First-principles data

At the GGA-PBEsol level, S_N (next to 3 Al and 1 Ga) in Al2Ga3InN6 [Cm, no. 8] (sublattice concentration 1/18) shows a calculated largest energy gap near the Fermi level of 1.555 eV and a calculated E_LUMO − E_HOMO of 0.000 eV.
According to GGA-PBEsol, Na_Sr in AlGa3SrBa [P3m1, no. 156] (sublattice concentration 1/4) has a near-Fermi-level density of states (DOS, window half-width ≈ 0.4 eV) of 0.573 states/eV per atom.
At the GGA-PBEsol level, Sc3ZrB2C4 [Amm2, no. 38] shows a volume per atom of 12 Å³/atom.
At the GGA-PBEsol level, the (100) surface of SrCuZnGe2 [I-4m2] (6.3 Å film) (remark: doubtful) shows a near-Fermi-level density of states (DOS, window half-width ≈ 0.2 eV) of 0.460 states/eV per atom.
At the GGA-PBE level, In_Sb (q = 0) (next to 1 Ga and 3 In) in AlGaIn2Sb4 [R3m, no. 160] (cell size N_atoms = 32) shows an average outward displacement of the defect's nearest neighbors of -0.002 Å and a maximum host-atom displacement of 0.068 Å.
According to GGA-PBE, AlGaIn2O6 [R3, no. 146] has a volume per atom of 11 Å³/atom.
At the DFT-LDA level, the Bi2Ni(0 0 1) surface [C2/m, no. 12] (film 16.4 angstroms in thickness) shows an electron work function of 4.2 eV.
According to MACE-MPA-0 (machine-learned potential), the ferroelectric LN(11-20) surface (film 10.1 angstroms in thickness) has an E_surf of 0.9 J m⁻².
According to r²SCAN, the CuZrSiP(1 0 0) surface [P4/nmm, no. 129] (film 7.1 angstroms in thickness) has a near-Fermi-level density of states (DOS, window half-width ≈ 0.2 eV) of 0.453 states/eV per atom.
At the GGA-PBE level, the (1 1 0) facet of stishovite (silicon dioxide) [P42/mnm, no. 136] (film 9.0 angstroms in thickness) shows an ionization energy of 7.7 eV. In the lab, SiO2 (amorphous) shows an ionisation energy of 9.4 eV.
According to GGA-PBEsol, YScP2O8 [I-4m2] has a volume per atom of 11 Å³/atom.
At the r²SCAN level, the CrTiSb2(10-10) surface [P-3m1, no. 164] (film 14.0 angstroms in thickness) (remark: doubtful) shows a total magnetic moment per atom of 0.6 Bohr magnetons per atom.